Calculated properties

Formula	Case	Method	Remark	Adsorbate-induced shift in the spin moment of the FM slab [μB per molecule]
bare Co(0001)	ordered monolayer of the thiol C2H6S (R-SH → RS* + ½ H2, R = ethyl), 3.81 molecules per nm², 1 per cell	r2SCAN+rVV10 on rev-vdW-DF2 geometries	not checked against measurements; uncertain by about 0.2 μB	0.1